First-principles data

Crystal, Symmetry, System, Theory, Remark, Result
Ga3AlAs4, P-4m2, +1% biaxial strain in the (001) plane, PBEsol, without LO-TO splitting, top zone-centre optical mode 369 cm⁻¹
NiAgAl2, "R3m, rhombohedral", -1.5% (0001) biaxial strain, r2SCAN, -, average DOS within approximately ±0.2 eV of the Fermi level 0.427 states/eV per atom; average Fermi velocity 5.676 10⁵ m/s
ordered Cd0.5Hg0.5Se0.5Te0.5, "P3m1, trigonal", -, MACE-MPA-0 (machine-learned potential), -, formation energy per atom -0.36 eV atom⁻¹
K2Br3, R-3c, -, PBE, doubtful: it relaxed to a cell whose proportions differ from the given one's by over 8%, formation energy per atom -1.33 eV atom⁻¹